Calculated properties

## PdPtS4 in C2/m
r2SCAN+rVV10 results
single-crystal elastic constant C46: -6.4 GPa

## Ca3Al2Sn4 in C2/m
r2SCAN meta-GGA results
single-crystal elastic constant C11: 55.2 GPa
single-crystal elastic constant C12: 44.4 GPa
single-crystal elastic constant C13: 22.4 GPa
single-crystal elastic constant C22: 91.6 GPa
single-crystal elastic constant C23: 22.1 GPa
single-crystal elastic constant C33: 84.1 GPa

## Ag$_{2}$AuGaF$_{6}$ in C2/m
r2SCAN meta-GGA results
single-crystal elastic constant C44: 15.4 GPa
single-crystal elastic constant C55: 29.1 GPa
single-crystal elastic constant C66: 11.3 GPa
single-crystal elastic constant C15: 37.8 GPa
single-crystal elastic constant C25: 0.8 GPa
single-crystal elastic constant C35: 8.1 GPa

## Mn$_{6}$FeZnN$_{2}$ in P4/mmm
r2SCAN meta-GGA results
single-crystal elastic constant C11: 256 GPa
single-crystal elastic constant C12: 60.3 GPa
single-crystal elastic constant C13: 60.3 GPa
single-crystal elastic constant C33: 246 GPa
single-crystal elastic constant C44: 78.2 GPa
single-crystal elastic constant C66: 77.9 GPa

## CaPtGa in Pnma
r2SCAN meta-GGA results
single-crystal elastic constant C44: 45.3 GPa
single-crystal elastic constant C55: 29.4 GPa
single-crystal elastic constant C66: 15.4 GPa

## TaTe$_{4}$I in P$\bar{1}$
r2SCAN+rVV10 results
single-crystal elastic constant C45: -1.1 GPa
single-crystal elastic constant C46: -1.0 GPa
single-crystal elastic constant C56: 3.4 GPa

## HfZr$_{2}$NiCu$_{2}$Al$_{3}$ in Amm2
r2SCAN meta-GGA results
single-crystal elastic constant C44: 73.7 GPa
single-crystal elastic constant C55: 115 GPa
single-crystal elastic constant C66: 117 GPa

## ScZr$_{2}$C$_{2}$ in Immm
r2SCAN meta-GGA results
single-crystal elastic constant C44: 90.6 GPa
single-crystal elastic constant C55: 79.7 GPa
single-crystal elastic constant C66: 127 GPa

## Ba2TmCu3O7 in Pmmm, orthorhombic
r2SCAN meta-GGA results
single-crystal elastic constant C44: 57.0 GPa
single-crystal elastic constant C55: 46.9 GPa
single-crystal elastic constant C66: 101 GPa

## C$_{7}$H$_{14}$BiNO$_{2}$S$_{2}$ in P2$_{1}$
r2SCAN+rVV10 results
single-crystal elastic constant C46: -0.9 GPa

## monoclinic 1T'-tungsten telluride
r2SCAN+rVV10 results
single-crystal elastic constant C44: 19.9 GPa
single-crystal elastic constant C55: 1.0 GPa
single-crystal elastic constant C66: 54.5 GPa
single-crystal elastic constant C15: 1.2 GPa
single-crystal elastic constant C25: -0.9 GPa
single-crystal elastic constant C35: -0.5 GPa

## Zr5O2 in C2/c
r2SCAN meta-GGA results
single-crystal elastic constant C11: 278 GPa
single-crystal elastic constant C12: 94.4 GPa
single-crystal elastic constant C13: 80.8 GPa
single-crystal elastic constant C22: 248 GPa
single-crystal elastic constant C23: 116 GPa
single-crystal elastic constant C33: 250 GPa

## Y$_{2}$Ir$_{2}$Al$_{3}$ in C2/m
r2SCAN meta-GGA results
single-crystal elastic constant C46: 1.5 GPa

## Y$_{3}$MgC in Pm$\bar{3}$m
r2SCAN meta-GGA results
single-crystal elastic constant C11: 141 GPa
single-crystal elastic constant C12: 35.0 GPa
single-crystal elastic constant C44: 49.1 GPa

## CoRhAl$_{2}$ in P4/mmm
r2SCAN meta-GGA results
single-crystal elastic constant C11: 330 GPa
single-crystal elastic constant C12: 129 GPa
single-crystal elastic constant C13: 127 GPa
single-crystal elastic constant C33: 368 GPa
single-crystal elastic constant C44: 137 GPa
single-crystal elastic constant C66: 139 GPa

## SiP$_{4}$H$_{8}$ in P2$_{1}$/c
r2SCAN+rVV10 results
single-crystal elastic constant C46: 1.3 GPa

## ScZrPt$_{4}$Ga$_{2}$ in P$\bar{6}$m2
r2SCAN meta-GGA results
single-crystal elastic constant C11: 267 GPa
single-crystal elastic constant C12: 160 GPa
single-crystal elastic constant C13: 117 GPa
single-crystal elastic constant C33: 275 GPa
single-crystal elastic constant C44: 52.3 GPa

## Ba$_{4}$AlSn$_{3}$ in Pmm2
r2SCAN meta-GGA results
single-crystal elastic constant C44: 13.9 GPa
single-crystal elastic constant C55: 12.7 GPa
single-crystal elastic constant C66: 30.0 GPa

## MgSiAsP in I2$_{1}$2$_{1}$2$_{1}$
r2SCAN meta-GGA results
single-crystal elastic constant C44: 51.3 GPa
single-crystal elastic constant C55: 52.0 GPa
single-crystal elastic constant C66: 40.0 GPa

## SrAuGa$_{2}$Al in Imm2
r2SCAN meta-GGA results
single-crystal elastic constant C44: 44.3 GPa
single-crystal elastic constant C55: 42.6 GPa
single-crystal elastic constant C66: 36.4 GPa

## In$_{3}$SeS$_{3}$ in I$\bar{4}$3m
r2SCAN meta-GGA results
single-crystal elastic constant C11: 91.8 GPa
single-crystal elastic constant C12: 34.4 GPa
single-crystal elastic constant C44: 27.7 GPa

## TiMoGaC in P6$_{3}$mc
r2SCAN meta-GGA results
single-crystal elastic constant C11: 337 GPa
single-crystal elastic constant C12: 85.1 GPa
single-crystal elastic constant C13: 123 GPa
single-crystal elastic constant C33: 308 GPa
single-crystal elastic constant C44: 137 GPa

## BaCr$_{2}$(SeO$_{3}$)$_{4}$ in P$\bar{1}$
r2SCAN+U results
single-crystal elastic constant C11: 147 GPa
single-crystal elastic constant C12: 29.8 GPa
single-crystal elastic constant C13: 45.4 GPa
single-crystal elastic constant C22: 75.2 GPa
single-crystal elastic constant C23: 38.2 GPa
single-crystal elastic constant C33: 106 GPa

## Y$_{5}$Bi$_{4}$Sb in Immm
r2SCAN+rVV10 results
single-crystal elastic constant C44: 25.7 GPa
single-crystal elastic constant C55: 65.4 GPa
single-crystal elastic constant C66: 25.8 GPa

## Y$_{3}$PtIn$_{5}$ in P$\bar{6}$2m
r2SCAN meta-GGA results
single-crystal elastic constant C11: 133 GPa
single-crystal elastic constant C12: 48.2 GPa
single-crystal elastic constant C13: 53.1 GPa
single-crystal elastic constant C33: 130 GPa
single-crystal elastic constant C44: 63.7 GPa

## LaAl in Pbcm
r2SCAN meta-GGA results
single-crystal elastic constant C44: 35.4 GPa
single-crystal elastic constant C55: 27.9 GPa
single-crystal elastic constant C66: 38.8 GPa

## Zr$_{2}$FeRh in P4/mmm
r2SCAN meta-GGA results
single-crystal elastic constant C11: 219 GPa
single-crystal elastic constant C12: 125 GPa
single-crystal elastic constant C13: 106 GPa
single-crystal elastic constant C33: 239 GPa
single-crystal elastic constant C44: 45.4 GPa
single-crystal elastic constant C66: 46.5 GPa

## SrCuNiF6 in C2
r2SCAN+U results
single-crystal elastic constant C11: 107 GPa
single-crystal elastic constant C12: 55.8 GPa
single-crystal elastic constant C13: 58.0 GPa
single-crystal elastic constant C22: 119 GPa
single-crystal elastic constant C23: 56.6 GPa
single-crystal elastic constant C33: 86.8 GPa

## Zr$_{2}$PdAl$_{6}$ in P$\bar{3}$m1
r2SCAN meta-GGA results
single-crystal elastic constant C11: 209 GPa
single-crystal elastic constant C12: 59.6 GPa
single-crystal elastic constant C13: 90.0 GPa
single-crystal elastic constant C33: 168 GPa
single-crystal elastic constant C44: 52.5 GPa
single-crystal elastic constant C14: -0.5 GPa

## Ba$_{3}$Mg$_{2}$ in P4/mmm
r2SCAN meta-GGA results
single-crystal elastic constant C11: 22.0 GPa
single-crystal elastic constant C12: 8.4 GPa
single-crystal elastic constant C13: 9.7 GPa
single-crystal elastic constant C33: 19.5 GPa
single-crystal elastic constant C44: 12.2 GPa
single-crystal elastic constant C66: 12.3 GPa

## calcium ferrite-type strontium indate
r2SCAN meta-GGA results
single-crystal elastic constant C11: 225 GPa
single-crystal elastic constant C12: 83.7 GPa
single-crystal elastic constant C13: 97.1 GPa
single-crystal elastic constant C22: 284 GPa
single-crystal elastic constant C23: 104 GPa
single-crystal elastic constant C33: 247 GPa

## Ca$_{2}$AgAu$_{3}$Zn$_{4}$ in P$\bar{4}$m2
r2SCAN meta-GGA results
single-crystal elastic constant C11: 81.2 GPa
single-crystal elastic constant C12: 68.1 GPa
single-crystal elastic constant C13: 75.6 GPa
single-crystal elastic constant C33: 115 GPa
single-crystal elastic constant C44: 22.8 GPa
single-crystal elastic constant C66: 23.2 GPa